Simulation summary

r2SCAN + Boltzmann transport predicts that fcc Cu(100) under a thin melt-quenched SiO2 layer deposited with about 4 extra O atoms per nm² (surface cell of 102 Å², layer of 42 atoms/nm², ensemble average over 2 samples) (remark: this method missed its lab check; a learned potential made the layer) has a fraction of drift momentum lost in surface scattering, 1 - p (0 if specular) of 0.475 and a thickness-normalised excess resistivity Δρ·d for one surface of a thick film of 5.42 μΩ cm nm.